Within DFT-HSE06, Pt on Si's site next to interstitial Li in diamond cubic Si (Fd-3m) (charge 0, spin 1/2, about C1 symmetry, nucleus: Si with 1 Pt at 2.34 Å, 3 Si at 2.37 to 2.38 Å and 1 Li at 2.66 Å, 2.34 Å from the atom with the most spin) (remark: the ground state is unsure; rough, as it's sensitive to the k-mesh; the isotropic part lacks core polarization) is found to have a ²⁹Si A-tensor principal component of least magnitude of 24.5 MHz, a median-magnitude eigenvalue of A(²⁹Si) of 24.9 MHz and a ²⁹Si HF tensor principal value A_ii (largest in magnitude) of 28.8 MHz. Within DFT-HSE06, a defect pair of carbon-site boron and silicon-site magnesium in 4H-silicon carbide (P63mc, no. 186) (4H polytype, charge -2, spin 1/2, on the quasi-cubic site of C and the quasi-cubic site of Si, about C3v symmetry, nucleus: Si with 1 B at 1.89 Å and 3 C at 1.89 to 1.92 Å, 1.89 Å from the atom with the most spin, mean of 3 alike) (remark: the isotropic part lacks core polarization) is found to have a ²⁹Si A-tensor principal component of least magnitude of 26.6 MHz, a median-magnitude eigenvalue of A(²⁹Si) of 28.9 MHz and a ²⁹Si HF tensor principal value A_ii (largest in magnitude) of 32.2 MHz. Within DFT-HSE06, silicon-site silver in zinc-blende SiGe (F-43m, no. 216) (an ordered alloy, charge -1, spin 1, about C3v symmetry, nucleus: Si with 4 Ge at 2.40 Å, 7.84 Å from the atom with the most spin, mean of 6 alike) (remark: the ground state is unsure; the isotropic part lacks core polarization) is found to have a ²⁹Si A-tensor principal component of least magnitude of -3.84 MHz, a median-magnitude eigenvalue of A(²⁹Si) of -3.97 MHz and a ²⁹Si HF tensor principal value A_ii (largest in magnitude) of -7.37 MHz.